Calculated properties

| compound | symmetry | theory | theoretical energy gap [eV] |
|---|---|---|---|
| Pd6Ge2P | P-6 | DFT (r2SCAN) | 0.00 |
| barium sulfate | #2 | DFT (r2SCAN) | 6.70 |